DFT results

[r2SCAN + SOC] Ca2(OH)2BrCl (P3m1): SOC-corrected r2SCAN band gap = 5.03 eV